Calculated properties

compound  system  theory  Wiberg bond order between zirconium and the coordinated carboxyl oxygen  minimum Zr–OH Wiberg bond order  largest Zr–hydroxide Wiberg bond order  WBI for the Zr–O_water bond
aqueous [Zr(C3H7NO2)(OH)4(H2O)]  distorted octahedral, singlet, ligand bound by 1 carboxyl O, protonated at amine N; ligand, in any protonation state: β-alaninate  ωB97M-V/SMD//B3LYP-D4 with no outer waters  0.41  0.59  0.81  0.26